S [No. 58]; derived from diffusion Monte Carlo on cohesion (with LDA's fixed nodes) and from the RPA on formation and cohesion (on r2SCAN's orbitals); RPA underbinding in the cohesive energy: 0.16 eV/atom